PBE run on C2 Ge1 Si2 Sn1 (P3m1) finished: average DOS within approximately ±0.4 eV of the Fermi level = 0.122 states/eV per atom
PET-OMat-S (machine-learned potential) run on Co2 Fe2 Ni1 Pt3 (I4mm) finished: G_VRH = 60.14 GPa, Hill Young's modulus EH = 162.5 GPa, highest Gamma-point phonon wavenumber of the calculated cell = 236.7 1/cm, mixing energy relative to FeCoNi2 and FeCoPt2 in the P4mm structure = -3.058 meV atom⁻¹